Calculated properties

We ran r2SCAN on an iridium-for-iron substitution (IrFe) in LiLa2FeO6 in R-3, no. 148 (1 of 4 replaced) (remark: not the ground state) and found that its net spin moment of the cell is 11 μB and its largest spin moment on one atom is 2.433 μB.
We ran HSE06 on Hf6IrSb2 in P31m, no. 157 and found that its density of states within about 0.4 eV of the Fermi level is 0.440 states/eV per atom.
When RbKNaSb in F-43m, no. 216 is calculated with HSE06, the electron effective mass is 0.12 m_e.
When the (110) face of AlVO4 in Cmcm, no. 63 (film thickness 9.1 Å) is calculated with HSE06, the surface energy is 1.48 J/m2.
We ran r2SCAN on Au4In4Sn3Bi in Pm, no. 6 and found that its mean distance from Bi to its 3 nearest neighbours is 2.944 Å and its mean distance from Sn to its 3 nearest neighbours is 2.874 Å.
We ran PBEsol on a nickel-for-ruthenium substitution (NiRu) in TaRuPd2 in P4/mmm, no. 123 (1 of 8 replaced) and found that its density of states within about 0.4 eV of the Fermi level is 0.579 states/eV per atom.
We ran HISS on the (010) surface of Y3Sc7 in C2/m (9.4 Å film) and found that its density of states within about 0.2 eV of the Fermi level is 1.401 states/eV per atom.
When Ca3Ag3As2Sb in P-62m, no. 189 is calculated with PET-OMat-S (machine-learned potential), the bulk modulus is 55 GPa.
We ran BEEF-vdW on the (10-10) face of Co5Ni in P-62m, no. 189 (film thickness 7.4 Å) (remark: doubtful) and found that its spin polarisation near the Fermi level is -77.68 %.
When zirconium at a substitutional site (ZrCo) in Co in Fm-3m, no. 225 (1 of 27 replaced) is calculated with r2SCAN, the density of states within about 0.4 eV of the Fermi level is 0.781 states/eV per atom, the spin polarisation near the Fermi level is -68.01 % and the largest spin moment on one atom is 1.914 μB.
When a neutral Ga-on-Cu antisite in Pd6CuGa in P4/mmm (32-atom cell) is calculated with PBEsol, the density of states within about 0.4 eV of the Fermi level is 0.887 states/eV per atom.
We ran r2SCAN on an aluminum-for-silicon substitution (AlSi) (site 1 of 2) in CaLaAgSi3 in Fmmm, no. 69 (1 of 12 replaced) and found that its density of states within about 0.4 eV of the Fermi level is 0.340 states/eV per atom.
When a (110) slab of PdAl2 (≈15-Å-thick layer) is calculated with HSE06, the theoretical band gap is 0.00 eV.
We ran PBEsol on a bismuth-for-sulfur substitution (BiS) in Cs2NbSBr5 in I4mm, no. 107 (1 of 4 replaced) and found that its net spin moment of the cell is 1 μB and its largest spin moment on one atom is 0.213 μB.
We ran SCAN+rVV10 on a calcium-for-magnesium substitution (CaMg) in NiAs-type MgTe in P63/mmc, no. 194 (1 of 24 replaced) (remark: doubtful: it includes the strain energy of another functional's geometry) and found that its substitution energy is -1.54 eV.
We ran LDA on a tin-for-gallium substitution (SnGa) (site 1 of 3) in Y2Cu3InGa4 in C222, no. 21 (1 of 12 replaced) and found that its density of states within about 0.4 eV of the Fermi level is 0.351 states/eV per atom.
When As substituting for O (6-fold site) in T′-La2CuO4 in I4/mmm (1 in 20) is calculated with r2SCAN, the substitution energy is 4.77 eV.
When a calcium-for-niobium substitution (CaNb) in 2H-NbS2 (1 of 8 replaced) is calculated with rev-vdW-DF2, the density of states within about 0.4 eV of the Fermi level is 0.600 states/eV per atom.
We ran r²SCAN+D4 on the (10-10) face of CuAuO2 in P63/mmc, no. 194 (film thickness 5.2 Å) (remark: doubtful: it includes the strain energy of another functional's geometry) and found that its surface energy is 0.69 J/m2.
When the (001) face of Hf2WTiO8 in Immm, no. 71 (film thickness 10.1 Å) is calculated with r2SCAN (remark: doubtful), the magnetic moment is 0.17 μB/atom.
When the (100) face of Mg4AgCu in I422, no. 97 (film thickness 9.7 Å) is calculated with LDA (remark: doubtful), the density of states within about 0.2 eV of the Fermi level is 0.404 states/eV per atom.
We ran MS1 on a sheet of Hf2PtS3Se3 in Cm (1 layer) and found that its ionization potential is 5.81 eV.
When AgBS2 in R3c, no. 161 is calculated with PET-OMat-S (machine-learned potential) (remark: doubtful: it relaxed to a cell whose proportions differ from the given one's by over 8%), the formation energy is -0.31 eV/atom.
We ran PBEsol on a (100) slab of LaPdGe2Si (~11 Å thick, indexed on the ordered crystal's axes, outermost La replaced by Pr) and found that its largest spin moment on one atom is 2.184 μB.